Simulation summary

- AlInP2 (112) [P-4m2] [zincblende (110)] with a LaBi (100) [Fm-3m] overlayer: r2SCAN+rVV10 shortest film–substrate distance 2.65 Å, interfacial dipole -0.79 eV
- Hf5Si3 (10-10) [P6_3/mcm] with an Yb (110) [Fm-3m] overlayer: r2SCAN+rVV10 ideal work of separation (W_sep) 2.27 J/m2, shortest film–substrate distance 2.82 Å, contact potential difference -1.71 eV
- MoS2 (0001) [R3m] with a SrGa4 (101) [I4/mmm] overlayer: r2SCAN+rVV10 (remark: this method failed a lab check: work of separation) ideal work of separation (W_sep) 0.87 J/m2
- Co (0001)/MgWO4 (−111) (wolframite structure): r2SCAN+rVV10 with HSE06 band edges n-type Schottky barrier 1.04 eV
- Al (111)/O-ended PtCoO2 (0001) (delafossite structure): r2SCAN+rVV10 (remark: this method failed its lab check) separation work 4.24 J/m2, work of adhesion Wad (at most 2γ_metal) 2.06 J/m2, Young–Dupré contact angle 0 °
- ZrSe2 on MoSe2: r2SCAN+rVV10 binding energy Eb 15.55 meV/Å², interlayer distance 3.503 Å, interfacial dipole 0.076 eV
- Ge/GaAs interface, pseudomorphic on Ge(110): HSE06 + spin-orbit coupling VBO (Ge relative to GaAs) 0.582 eV, calculated band gap of Ge 0.716 eV, calculated band gap of GaAs 1.306 eV; vs experiment: the interface of Ge with GaAs: valence band offset = 0.56 eV (Ge's edge is the higher)
- ErNiSb (110) [F-43m] with a P (010) [Cmce] overlayer: r2SCAN+rVV10 ideal work of separation (W_sep) 1.26 J/m2, shortest film–substrate distance 2.22 Å, interfacial dipole 0.85 eV
- R3m NiS(02-21) on P63/m Nb3S4(10-10): r2SCAN+rVV10 ideal work of separation (W_sep) 1.77 J/m2, shortest film–substrate distance 2.19 Å, contact potential difference 1.77 eV
- KGa3 (112) [I-4m2] with a W (100) [Im-3m] overlayer: r2SCAN+rVV10 (remark: this method failed a lab check: work of separation) ideal work of separation (W_sep) 3.11 J/m2
- AlInP2 (112) [P-4m2] [zincblende (110)]/CuBSe2 (101) [I-42d] heterojunction: r2SCAN+rVV10 with HSE06 band edges VBO (AlInP2 relative to CuBSe2) -0.49 eV, CBO (AlInP2 relative to CuBSe2) -0.65 eV
- largely disordered ReTl on amorphous ZrO2 with 4.5 O/nm² between them: r2SCAN with HSE06 band edges (remark: a learned potential made the glass; doubtful) p-type Schottky barrier 3.278 eV